HSE06 predicts that a (110) slab of MgCdSSe (P4/mmm) (13.6 Å thick film) has an electron affinity (EA) of 4.53 eV. MS1 predicts that a (010) slab of CuZnGaSe3 (Cm) (5.9 Å thick film) has an electron affinity (EA) of 3.94 eV. HISS predicts that the (110) surface of ZnCN2 (I-42d) (15.5 Å film) has an electron affinity (EA) of 2.29 eV. r2SCAN+rVV10 gives a (001) slab of Na2CdSiSe4 (I-42m) (9.9 Å thick film) an electron affinity (EA) of 5.59 eV.